ωB97X-D3(BJ) run on an intermediate of the gas-phase ligand exchange TaBr5 + BCl3 → TaBr4Cl + BBrCl2, singlet, with both the old and the new bonds finished: tantalum–bromine distance for the bond that the reaction cleaves = 2.66 Å, bond order (Mayer) of the Ta–Br bond broken on going from reactants to products = 0.62, boron–chlorine distance for the bond that the reaction cleaves = 1.93 Å, bond order (Mayer) of the B–Cl bond broken on going from reactants to products = 0.82, r(Ta–Cl) for the bond made in the reaction = 2.57 Å, MBO of the Ta–Cl bond that forms in the reaction = 0.56
ωB97X-D3(BJ) run on transition state for the protolysis reaction TaBr5 + (CH3)3CNH2 → Ta((CH3)3CNH)Br4 + HBr in the gas phase, on the S = 0 spin surface finished: breaking tantalum–bromine bond distance = 2.96 Å, Mayer bond order of the breaking Ta–Br bond = 0.42, breaking hydrogen–nitrogen bond distance = 1.70 Å, Mayer bond order of the breaking H–N bond = 0.12, Ta-N distance (forming bond) = 2.03 Å, MBO(Ta···N) for the bond being formed = 1.03
ωB97X-D3(BJ) run on insertion reaction TaBr5 + SiHCl → Ta(SiHBrCl)Br4 in the gas phase finished: Ta–Br interatomic distance for the bond that reacts in the first reactant = 2.46 Å, Mayer bond index for the Ta-Br bond that reacts in the first reactant = 1.15, Hirshfeld partial charge on the Ta atom of the first reactant = 0.48 e